Formula  System  Theory  Remark  Result
clean Mo(110)  ordered monolayer of the phosphonic acid C7H9O3P (R-PO(OH)2 → RPO3H* + ½ H2, R = benzyl)  BEEF-vdW on rev-vdW-DF2 geometries  not checked against measurements; a small difference, which magnifies errors  grafting energy per additional molecule between grafting densities of 3.58 and 4.09 nm⁻² (negative = favourable) -3.5 eV; grafting energy per additional molecule between grafting densities of 4.09 and 4.77 nm⁻² (negative = favourable) -0.3 eV
pristine (100) face of MgO  ordered monolayer of the carboxylic acid C7H6O2 (R-COOH → RCOO* + H*, R = phenyl, H* on a surface anion)  optB88-vdW on rev-vdW-DF2 geometries  not checked against measurements; a small difference, which magnifies errors  grafting energy per additional molecule between grafting densities of 3.25 and 3.79 nm⁻² (negative = favourable) -2.7 eV; grafting energy per additional molecule between grafting densities of 3.79 and 4.55 nm⁻² (negative = favourable) -1.8 eV
Si(111) with every atop Si site capped by one H atom  ordered monolayer of the alkene C13H24 (Si-H* + R-CH=CH2 → Si-CH2CH2R*, R = undec-10-enyl)  BEEF-vdW on rev-vdW-DF2 geometries  not checked against measurements; a small difference, which magnifies errors  grafting energy per additional molecule between grafting densities of 3.13 and 3.91 nm⁻² (negative = favourable) -2.0 eV; grafting energy per additional molecule between grafting densities of 3.91 and 5.21 nm⁻² (negative = favourable) 2.2 eV
clean Ag(111)  ordered monolayer of the carboxylic acid C7H5F9O2 (R-COOH → RCOO* + ½ H2, R = 1H,1H,2H,2H-perfluorohexyl)  BEEF-vdW on rev-vdW-DF2 geometries  not checked against measurements; a small difference, which magnifies errors  grafting energy per additional molecule between grafting densities of 2.32 and 2.78 nm⁻² (negative = favourable) -1.0 eV; grafting energy per additional molecule between grafting densities of 2.78 and 3.47 nm⁻² (negative = favourable) -0.7 eV
clean Al(111)  ordered monolayer of the carboxylic acid C12H22O2 (R-COOH → RCOO* + ½ H2, R = undec-10-enyl)  BEEF-vdW on rev-vdW-DF2 geometries  not checked against measurements; a thicker slab binds a little more weakly; a small difference, which magnifies errors  grafting energy per additional molecule between grafting densities of 3.63 and 4.15 nm⁻² (negative = favourable) -2.5 eV; grafting energy per additional molecule between grafting densities of 4.15 and 4.84 nm⁻² (negative = favourable) -1.9 eV
bare Au(111)  ordered monolayer of the carboxylic acid C7H6O2 (R-COOH → RCOO* + ½ H2, R = phenyl)  BEEF-vdW on rev-vdW-DF2 geometries  not checked against measurements; without the herringbone reconstruction; a small difference, which magnifies errors  grafting energy per additional molecule between grafting densities of 3.43 and 3.92 nm⁻² (negative = favourable) 0.2 eV; grafting energy per additional molecule between grafting densities of 3.92 and 4.58 nm⁻² (negative = favourable) -0.5 eV
bare rutile GeO2(110)  ordered monolayer of the phosphonic acid C10H6F17O3P (R-PO(OH)2 → RPO3H* + H*, R = 1H,1H,2H,2H-perfluorodecyl, H* on a surface anion)  BEEF-vdW on rev-vdW-DF2 geometries  not checked against measurements; sensitive to the slab's thickness; a small difference, which magnifies errors; at one density or more, a proton has passed between the heads, so the equation gives their average form  grafting energy per additional molecule between grafting densities of 2.80 and 3.74 nm⁻² (negative = favourable) -1.6 eV
bare θ-TaN(0001), ending in Ta  ordered monolayer of the carboxylic acid C19H38O2 (R-COOH → RCOO* + ½ H2, R = octadecyl)  BEEF-vdW on rev-vdW-DF2 geometries  not checked against measurements; the uncoated surface has a lower, rebuilt form; a small difference, which magnifies errors; at one density or more, a carboxylate has bent over, and binds through its carbon too; at one density or more, a packing with broken molecules is lower, so the layer may not last  grafting energy per additional molecule between grafting densities of 3.84 and 4.48 nm⁻² (negative = favourable) -2.2 eV
uncovered (10-10) surface of hexagonal wurtzite-type ZnO  ordered monolayer of the phosphonic acid C11H25O4P (R-PO(OH)2 → RPO3H* + H*, R = 11-hydroxyundecyl, H* on a surface anion)  BEEF-vdW on rev-vdW-DF2 geometries  not checked against measurements; a small difference, which magnifies errors; at one density or more, a proton has passed between the heads, so the equation gives their average form  grafting energy per additional molecule between grafting densities of 2.98 and 3.98 nm⁻² (negative = favourable) -2.0 eV
pristine (001) facet of monoclinic-phase ZrO2  ordered monolayer of the alcohol C10H5F17O (R-OH → RO* + H*, R = 1H,1H,2H,2H-perfluorodecyl, H* on a surface anion)  rev-vdW-DF2  not checked against measurements; the surface may rebuild to a lower form; a small difference, which magnifies errors  grafting energy per additional molecule between grafting densities of 2.48 and 3.73 nm⁻² (negative = favourable) -2.1 eV
bare WC(0001), ending in W  ordered monolayer of the thiol C6H6S (R-SH → RS* + ½ H2, R = phenyl)  rev-vdW-DF2  not checked against measurements; a small difference, which magnifies errors; at one density or more, a ring has leant over, and binds through its carbons  grafting energy per additional molecule between grafting densities of 3.42 and 3.90 nm⁻² (negative = favourable) -3.1 eV; grafting energy per additional molecule between grafting densities of 3.90 and 4.55 nm⁻² (negative = favourable) -1.1 eV
pristine (10-10) face of GaN  ordered monolayer of the phosphonic acid C6H6F9O3P (R-PO(OH)2 → RPO3H* + H*, R = 1H,1H,2H,2H-perfluorohexyl, H* on a surface anion)  rev-vdW-DF2  not checked against measurements; a small difference, which magnifies errors; at one density or more, protons moved, so the layer isn't quite the equation's product  grafting energy per additional molecule between grafting densities of 2.03 and 2.43 nm⁻² (negative = favourable) -4.9 eV; grafting energy per additional molecule between grafting densities of 2.43 and 3.04 nm⁻² (negative = favourable) -6.1 eV
clean Re(0001)  ordered monolayer of the phosphonic acid C10H6F17O3P (R-PO(OH)2 → RPO3H* + ½ H2, R = 1H,1H,2H,2H-perfluorodecyl)  r2SCAN+rVV10 on rev-vdW-DF2 geometries  not checked against measurements; a small difference, which magnifies errors  grafting energy per additional molecule between grafting densities of 2.54 and 3.05 nm⁻² (negative = favourable) -4.1 eV; grafting energy per additional molecule between grafting densities of 3.05 and 3.81 nm⁻² (negative = favourable) -3.8 eV
pristine (110) face of RuO2  ordered monolayer of the amine C4H11N (R-NH2 → RNH2*, R = butyl)  rev-vdW-DF2  not checked against measurements; r2SCAN+rVV10's magnetism here may be an artefact; a small difference, which magnifies errors; at one density or more, without spin, though the layer may be magnetic  grafting energy per additional molecule between grafting densities of 2.55 and 3.40 nm⁻² (negative = favourable) -1.4 eV; grafting energy per additional molecule between grafting densities of 3.40 and 5.10 nm⁻² (negative = favourable) -0.7 eV
clean Cu(100)  ordered monolayer of the carboxylic acid C8H8O2 (R-COOH → RCOO* + ½ H2, R = benzyl)  optB88-vdW on rev-vdW-DF2 geometries  not checked against measurements; a small difference, which magnifies errors  grafting energy per additional molecule between grafting densities of 3.94 and 4.51 nm⁻² (negative = favourable) -1.3 eV; grafting energy per additional molecule between grafting densities of 4.51 and 5.26 nm⁻² (negative = favourable) -0.3 eV
clean Pt(111)  ordered monolayer of the phosphonic acid C8H19O3P (R-PO(OH)2 → RPO3* + H2, R = octyl)  BEEF-vdW on rev-vdW-DF2 geometries  not checked against measurements; a small difference, which magnifies errors  grafting energy per additional molecule between grafting densities of 3.75 and 4.28 nm⁻² (negative = favourable) 0.7 eV; grafting energy per additional molecule between grafting densities of 4.28 and 5.00 nm⁻² (negative = favourable) 1.6 eV
clean Ir(111)  ordered monolayer of the alcohol C8H18O (R-OH → RO* + ½ H2, R = octyl)  optB88-vdW on rev-vdW-DF2 geometries  not checked against measurements; a thicker slab probably binds a little more strongly; a small difference, which magnifies errors  grafting energy per additional molecule between grafting densities of 3.93 and 4.49 nm⁻² (negative = favourable) -0.6 eV; grafting energy per additional molecule between grafting densities of 4.49 and 5.24 nm⁻² (negative = favourable) -0.8 eV
clean Ni(111)  ordered monolayer of the carboxylic acid C5H10O2 (R-COOH → RCOO* + ½ H2, R = butyl)  rev-vdW-DF2  not checked against measurements; a small difference, which magnifies errors  grafting energy per additional molecule between grafting densities of 3.85 and 4.81 nm⁻² (negative = favourable) -1.2 eV; grafting energy per additional molecule between grafting densities of 4.81 and 5.50 nm⁻² (negative = favourable) -0.5 eV
bare β-Ga2O3(010)  ordered monolayer of the amine C4H11N (R-NH2 → RNH2*, R = butyl)  rev-vdW-DF2  not checked against measurements; the uncoated surface has a lower, rebuilt form; a small difference, which magnifies errors; at one density or more, includes a rearrangement of the surface  grafting energy per additional molecule between grafting densities of 1.46 and 2.91 nm⁻² (negative = favourable) -1.8 eV; grafting energy per additional molecule between grafting densities of 2.91 and 4.37 nm⁻² (negative = favourable) -1.5 eV
clean Rh(111)  ordered monolayer of the amine C18H39N (R-NH2 → RNH2*, R = octadecyl)  optB88-vdW on rev-vdW-DF2 geometries  not checked against measurements; a small difference, which magnifies errors  grafting energy per additional molecule between grafting densities of 4.02 and 4.60 nm⁻² (negative = favourable) -2.2 eV; grafting energy per additional molecule between grafting densities of 4.60 and 5.36 nm⁻² (negative = favourable) -2.0 eV
bare tetragonal W2N(001), of the β-Mo2N type  ordered monolayer of the carboxylic acid C19H38O2 (R-COOH → RCOO* + ½ H2, R = octadecyl)  optB88-vdW on rev-vdW-DF2 geometries  not checked against measurements; the uncoated surface has a lower, rebuilt form; a small difference, which magnifies errors  grafting energy per additional molecule between grafting densities of 3.64 and 5.46 nm⁻² (negative = favourable) -5.2 eV
pristine (100) face of ZrN  ordered monolayer of the carboxylic acid C11H5F17O2 (R-COOH → RCOO* + ½ H2, R = 1H,1H,2H,2H-perfluorodecyl)  BEEF-vdW on rev-vdW-DF2 geometries  not checked against measurements; a small difference, which magnifies errors  grafting energy per additional molecule between grafting densities of 2.73 and 3.18 nm⁻² (negative = favourable) -3.8 eV; grafting energy per additional molecule between grafting densities of 3.18 and 3.82 nm⁻² (negative = favourable) -3.5 eV
pristine (001) facet of monoclinic-phase HfO2  ordered monolayer of the phosphonic acid C6H2F5O3P (R-PO(OH)2 → RPO3H* + H*, R = pentafluorophenyl, H* on a surface anion)  optB88-vdW on rev-vdW-DF2 geometries  not checked against measurements; the surface may rebuild to a lower form; a small difference, which magnifies errors; at one density or more, protons moved, so the layer isn't quite the equation's product; at one density or more, includes a rearrangement of the surface; at one density or more, the reference surface relaxed to a lower form  grafting energy per additional molecule between grafting densities of 1.90 and 2.53 nm⁻² (negative = favourable) -3.2 eV
pristine (100) face of TiC  ordered monolayer of the phosphonic acid C8H19O3P (R-PO(OH)2 → RPO3H* + ½ H2, R = octyl)  optB88-vdW on rev-vdW-DF2 geometries  not checked against measurements; a small difference, which magnifies errors  grafting energy per additional molecule between grafting densities of 3.06 and 3.57 nm⁻² (negative = favourable) -3.8 eV; grafting energy per additional molecule between grafting densities of 3.57 and 4.29 nm⁻² (negative = favourable) -2.7 eV
clean Ta(110)  ordered monolayer of the alcohol C8H18O (R-OH → RO* + ½ H2, R = octyl)  optB88-vdW on rev-vdW-DF2 geometries  not checked against measurements; a small difference, which magnifies errors  grafting energy per additional molecule between grafting densities of 3.72 and 4.35 nm⁻² (negative = favourable) -3.0 eV; grafting energy per additional molecule between grafting densities of 4.35 and 5.21 nm⁻² (negative = favourable) -2.4 eV
bare tetragonal SrTiO3(001), TiO2-ended  ordered monolayer of the phosphonic acid C6H7O3P (R-PO(OH)2 → RPO3H* + H*, R = phenyl, H* on a surface anion)  rev-vdW-DF2  not checked against measurements; a small difference, which magnifies errors  grafting energy per additional molecule between grafting densities of 2.20 and 3.30 nm⁻² (negative = favourable) -3.4 eV
clean Ru(0001)  ordered monolayer of the phosphonic acid C7H9O3P (R-PO(OH)2 → RPO3H* + ½ H2, R = benzyl)  rev-vdW-DF2  not checked against measurements; a small difference, which magnifies errors  grafting energy per additional molecule between grafting densities of 3.17 and 3.97 nm⁻² (negative = favourable) -2.5 eV; grafting energy per additional molecule between grafting densities of 3.97 and 4.54 nm⁻² (negative = favourable) -0.8 eV
bare rutile TiO2(110)  ordered monolayer of the sulfonic acid C18H38O3S (R-SO3H → RSO3* + H*, R = octadecyl, H* on a surface anion)  r2SCAN+rVV10 on rev-vdW-DF2 geometries  not checked against measurements; sensitive to the slab's thickness; a small difference, which magnifies errors; at one density or more, not every molecule is bonded to the surface; at one density or more, protons moved, so the layer isn't quite the equation's product  grafting energy per additional molecule between grafting densities of 3.49 and 5.23 nm⁻² (negative = favourable) -2.4 eV
pristine (110) face of RuAl  ordered monolayer of the alcohol C12H26O (R-OH → RO* + ½ H2, R = dodecyl)  BEEF-vdW on rev-vdW-DF2 geometries  not checked against measurements; r2SCAN+rVV10's magnetism here may be an artefact; a small difference, which magnifies errors  grafting energy per additional molecule between grafting densities of 3.19 and 3.99 nm⁻² (negative = favourable) -1.9 eV; grafting energy per additional molecule between grafting densities of 3.99 and 5.32 nm⁻² (negative = favourable) -0.6 eV
4H-SiC(0001), with one OH on each top Si atom  ordered monolayer of the aminosilane C16H21NSi (O-H* + R-SiMe2(NMe2) → O-SiMe2R* + HNMe2, R = biphenyl-4-yl)  BEEF-vdW on rev-vdW-DF2 geometries  not checked against measurements; on the hexagonally stacked one of this polytype's two terraces; a small difference, which magnifies errors; at one density or more, the reference surface relaxed to a lower form  grafting energy per additional molecule between grafting densities of 2.04 and 2.44 nm⁻² (negative = favourable) 2.3 eV
clean W(110)  ordered monolayer of the phosphonic acid C11H26NO3P (R-PO(OH)2 → RPO3H* + ½ H2, R = 11-aminoundecyl)  optB88-vdW on rev-vdW-DF2 geometries  not checked against measurements; a small difference, which magnifies errors  grafting energy per additional molecule between grafting densities of 3.54 and 4.04 nm⁻² (negative = favourable) -3.9 eV; grafting energy per additional molecule between grafting densities of 4.04 and 4.72 nm⁻² (negative = favourable) -5.6 eV
clean Pd(111)  ordered monolayer of the carboxylic acid C11H5F17O2 (R-COOH → RCOO* + ½ H2, R = 1H,1H,2H,2H-perfluorodecyl)  BEEF-vdW on rev-vdW-DF2 geometries  not checked against measurements; r2SCAN+rVV10's magnetism here may be an artefact; a small difference, which magnifies errors  grafting energy per additional molecule between grafting densities of 3.05 and 3.81 nm⁻² (negative = favourable) -0.2 eV